Calculated properties

hexagonal RbSnP (P6₃mc)
functional: HSE06
theoretical band gap: 1.20 eV

hexagonal NdAl₃C₃ (P6₃/mmc)
functional: r²SCAN
remark: 4f levels left out
theoretical band gap: 0.00 eV

orthorhombic KMnS₂ (Pnma)
functional: r2SCANh
theoretical band gap: 1.80 eV

monoclinic InO(NO₃) (P2₁/c)
functional: HSE06
theoretical band gap: 4.06 eV